{"formula": "trigonal ordered Ga0.5Al0.5As0.5Sb0.5", "sg": "P3m1", "xc": "DFT (PBE)", "lowest optical phonon at the zone centre (negative if imaginary) [cm⁻¹]": 38.57}
{"formula": "YNbO4", "sg": "P21", "xc": "DFT (PBE)", "lowest optical phonon at the zone centre (negative if imaginary) [cm⁻¹]": 97.98}
{"formula": "rhombohedral ordered In0.6Al0.4P0.8As0.2", "sg": "R3m", "xc": "PET-OMat-S (machine-learned potential)", "lowest optical phonon at the zone centre (negative if imaginary) [cm⁻¹]": 37.86}
{"formula": "monoclinic hafnium vanadium oxide HfVO4", "sg": "Pc", "xc": "DFT (PBE)", "lowest optical phonon at the zone centre (negative if imaginary) [cm⁻¹]": 121.5}